Calculated properties

formula	system	functional	remark	reaction energy (each species adsorbed separately) [eV]
reaction Al(Me-amd)Cl2* → Al(Me-amd)Cl* + Cl* on Al/Cu-terminated θ-CuAl2(101)	Me-amd: N,N'-dimethylacetamidinate	r2SCAN+rVV10//rev-vdW-DF2	this method puts whole depositions too far uphill	-0.04